r²SCAN+SOC predicts that a neutral Si vacancy defect (Vac_Si) (next to 4 Hf, 1 Nb and 4 Si) in NbTiHfSi6 in Cm (36-atom supercell) has a density of states N(E) averaged over approximately E_F ± 0.4 eV of 0.579 states/eV per atom.